HSE06 hybrid DFT gives a Si dangling bond (backed by three Si, a model of the Pb1 centre) with added CH3 near the interface of Si4O5N2/Si(001) (1.1 Å from interface 2 on the Si side) (remark: one site in one model; the site was built around H, so may be tight; a lower structure may be missing; its depth differs with its charge; not checked against measurements) a passivation reaction energy (negative if exothermic) exchanging atoms with graphite and H2 molecules (Fermi level at mid-gap of Si) of -0.53 eV and a passivation energy with CH4, releasing 1/2 H2 (negative if exothermic, Fermi level at Si midgap) of 0.84 eV.